Simulation summary

NbSi4C5 [I-4, tetragonal]
functional: GFN1-xTB (tight binding)
C33: 258.2 GPa
C44: 112.7 GPa
Poisson's ratio from the Hill-averaged bulk and shear moduli: 0.298
polycrystalline longitudinal sound velocity: 8.890 km s⁻¹
transverse wave speed cT in a polycrystalline solid: 4.771 km s⁻¹
ΘD (elastic): 697.2 K

SnSi5C6 [P3m1, trigonal]
functional: DFT-PBEsol
C33: 502.4 GPa
C44: 127.9 GPa
Poisson's ratio from the Hill-averaged bulk and shear moduli: 0.192
hardness (Vickers, empirical estimate): 23.61 GPa
polycrystalline longitudinal sound velocity: 10.02 km s⁻¹
transverse wave speed cT in a polycrystalline solid: 6.187 km s⁻¹

CdPbSe2 [P4/mmm]
functional: DFT-HSE06
C33: 122.6 GPa
C44: 20.00 GPa
Poisson's ratio from the Hill-averaged bulk and shear moduli: 0.285
polycrystalline longitudinal sound velocity: 3.517 km s⁻¹
transverse wave speed cT in a polycrystalline solid: 1.929 km s⁻¹
ΘD (elastic): 215.4 K

ScTiNbAu [P4mm, tetragonal]
functional: DFT-PBEsol
C33: 177.0 GPa
C44: 57.66 GPa
Poisson's ratio from the Hill-averaged bulk and shear moduli: 0.348
polycrystalline longitudinal sound velocity: 4.482 km s⁻¹
transverse wave speed cT in a polycrystalline solid: 2.162 km s⁻¹
ΘD (elastic): 277.3 K

Nb3Ru4Al [I4/mmm]
functional: DFT-PBEsol
C33: 327.6 GPa
C44: 112.6 GPa
Poisson's ratio from the Hill-averaged bulk and shear moduli: 0.333
polycrystalline longitudinal sound velocity: 6.165 km s⁻¹
transverse wave speed cT in a polycrystalline solid: 3.083 km s⁻¹
ΘD (elastic): 418.6 K

BaSr2In [I4/mmm, tetragonal]
functional: DFT-HSE06
C33: 19.24 GPa
C44: 12.71 GPa
Poisson's ratio from the Hill-averaged bulk and shear moduli: 0.234
polycrystalline longitudinal sound velocity: 2.790 km s⁻¹
transverse wave speed cT in a polycrystalline solid: 1.644 km s⁻¹
ΘD (elastic): 149.4 K

Ti2Nb3CN4 [P-6m2, hexagonal]
functional: DFT-r2SCAN
C33: 770.9 GPa
C44: 42.60 GPa
Poisson's ratio from the Hill-averaged bulk and shear moduli: 0.323

Ta2GeC [P63/mmc, hexagonal]
functional: DFT-PBEsol
C33: 317.4 GPa
C44: 190.4 GPa
Poisson's ratio from the Hill-averaged bulk and shear moduli: 0.289
polycrystalline longitudinal sound velocity: 5.295 km s⁻¹
transverse wave speed cT in a polycrystalline solid: 2.882 km s⁻¹
ΘD (elastic): 397.8 K

FeTaCSe2 [P3m1, trigonal]
functional: BEEF-vdW
C33: 17.84 GPa
C44: 4.61 GPa
Poisson's ratio from the Hill-averaged bulk and shear moduli: 0.217

YGeS [P4/nmm, tetragonal]
functional: DFT-r2SCAN
C33: 155.8 GPa
C44: 38.59 GPa
Poisson's ratio from the Hill-averaged bulk and shear moduli: 0.233
polycrystalline longitudinal sound velocity: 5.619 km s⁻¹
transverse wave speed cT in a polycrystalline solid: 3.315 km s⁻¹
ΘD (elastic): 396.8 K

YZn2Al2 [I4/mmm]
functional: DFT (LDA)
C33: 152.9 GPa
C44: 69.78 GPa
Poisson's ratio from the Hill-averaged bulk and shear moduli: 0.242
polycrystalline longitudinal sound velocity: 5.749 km s⁻¹
transverse wave speed cT in a polycrystalline solid: 3.352 km s⁻¹
ΘD (elastic): 428.7 K

La2YLuO6 [P-6m2, hexagonal]
functional: DFT-PBEsol
C33: 329.5 GPa
C44: 30.14 GPa
ω_max(Γ) of the simulation cell: 617.3 cm^-1
alloy formation enthalpy from the P-6m2 parent compounds LaYO3 and LaLuO3: 1.671 meV per atom
Poisson's ratio from the Hill-averaged bulk and shear moduli: 0.343
polycrystalline longitudinal sound velocity: 5.468 km s⁻¹

BaCa8P6 [R-3, rhombohedral]
functional: DFT-r2SCAN
C33: 47.38 GPa
C44: 33.98 GPa
ω_max(Γ) of the simulation cell: 286.9 cm^-1
Poisson's ratio from the Hill-averaged bulk and shear moduli: 0.276
polycrystalline longitudinal sound velocity: 5.380 km s⁻¹
transverse wave speed cT in a polycrystalline solid: 2.995 km s⁻¹

MoAl2Cu [P4/mmm]
functional: DFT-PBEsol
C33: 189.3 GPa
C44: 78.46 GPa
ħω_p (directional average): 6.295 eV
Drude plasma frequency for light polarized in the basal plane: 6.206 eV
intraband plasma frequency ωp (E ∥ c): 6.469 eV
mean ρ0 × λ over crystal directions: 8.239 10⁻¹⁶ Ω m²

TiZrGe2As2 [P4mm, tetragonal]
functional: DFT-HSE06
C33: 255.2 GPa
C44: 65.28 GPa
Poisson's ratio from the Hill-averaged bulk and shear moduli: 0.223
polycrystalline longitudinal sound velocity: 5.845 km s⁻¹
transverse wave speed cT in a polycrystalline solid: 3.491 km s⁻¹
ΘD (elastic): 443.2 K

Al2S2Te [I41md, tetragonal]
functional: DFT-PBEsol
C33: 51.66 GPa
C44: 21.77 GPa
ω_max(Γ) of the simulation cell: 474.4 cm^-1
Poisson's ratio from the Hill-averaged bulk and shear moduli: 0.210
polycrystalline longitudinal sound velocity: 4.080 km s⁻¹
transverse wave speed cT in a polycrystalline solid: 2.472 km s⁻¹

SrPtAgGe2 [I-4m2]
functional: DFT-r2SCAN
C33: 127.2 GPa
C44: 38.77 GPa
Poisson's ratio from the Hill-averaged bulk and shear moduli: 0.320
polycrystalline longitudinal sound velocity: 3.881 km s⁻¹
transverse wave speed cT in a polycrystalline solid: 1.998 km s⁻¹
ΘD (elastic): 243.2 K

InPbTe [R-3m, rhombohedral]
functional: rVV10
C33: 40.21 GPa
C44: 7.65 GPa
Poisson's ratio from the Hill-averaged bulk and shear moduli: 0.353

CsScCdCl6 [P312]
functional: DFT-HSE06
C33: 16.01 GPa
C44: 5.41 GPa
Poisson's ratio from the Hill-averaged bulk and shear moduli: 0.326
polycrystalline longitudinal sound velocity: 2.921 km s⁻¹
transverse wave speed cT in a polycrystalline solid: 1.484 km s⁻¹
ΘD (elastic): 152.7 K

Y2OsAgC [P4/mmm, tetragonal]
functional: DFT-HSE06
C33: 477.1 GPa
C44: 42.15 GPa
Poisson's ratio from the Hill-averaged bulk and shear moduli: 0.274
polycrystalline longitudinal sound velocity: 5.035 km s⁻¹
transverse wave speed cT in a polycrystalline solid: 2.809 km s⁻¹
ΘD (elastic): 347.5 K

NaAlMo2O8 [P-3m1, trigonal]
functional: DFT-PBEsol
C33: 48.37 GPa
C44: 20.71 GPa
Poisson's ratio from the Hill-averaged bulk and shear moduli: 0.269
polycrystalline longitudinal sound velocity: 4.976 km s⁻¹
transverse wave speed cT in a polycrystalline solid: 2.797 km s⁻¹
ΘD (elastic): 384.1 K

rhombohedral BaTiO3, P = 16 GPa
functional: DFT-PBEsol
C33: 440.2 GPa
C44: 145.4 GPa
Poisson's ratio from the Hill-averaged bulk and shear moduli: 0.256
polycrystalline longitudinal sound velocity: 8.140 km s⁻¹
transverse wave speed cT in a polycrystalline solid: 4.660 km s⁻¹
ΘD (elastic): 680.5 K
observed: BaTiO3 (P4mm) at ambient pressure: Poisson's ratio = 0.31 (ceramic, density 5.5 g/cm3), longitudinal speed of sound = 5.47 km/s (ceramic, poled, along poling axis), transverse speed of sound = 3160 m/s, or 3.16 km/s (298 K, poled ceramic, constant D)

IrAlF6 [R-3, rhombohedral]
functional: vdW-DF2
C33: 112.7 GPa
C44: 66.85 GPa
Poisson's ratio from the Hill-averaged bulk and shear moduli: 0.208
polycrystalline longitudinal sound velocity: 4.304 km s⁻¹
transverse wave speed cT in a polycrystalline solid: 2.614 km s⁻¹
ΘD (elastic): 375.6 K

LaPtGe2Al [I4mm, tetragonal]
functional: DFT-PBEsol
C33: 164.5 GPa
C44: 52.12 GPa
Poisson's ratio from the Hill-averaged bulk and shear moduli: 0.323
polycrystalline longitudinal sound velocity: 4.397 km s⁻¹
transverse wave speed cT in a polycrystalline solid: 2.251 km s⁻¹
ΘD (elastic): 277.7 K